compound	case	functional	remark	minimum Ru-Ru interatomic distance in the cluster [Å]	minimum distance to surface Cl atoms [Å]	Σq_Bader over the cluster atoms [e]	net Hirshfeld spin moment of the cluster [Bohr magnetons]	cluster–substrate binding energy excluding the relaxation of the detached cluster (positive = bound) [eV]
a 2-atom Ru cluster on α-cristobalite SiO2(101) with 4.9 Cl per nm²	lowest flat-lying form	r2SCAN+rVV10	the flat form may be barely stable, or a saddle; its magnetic state differs between methods	2.15	2.39	0.07	3.9	0.79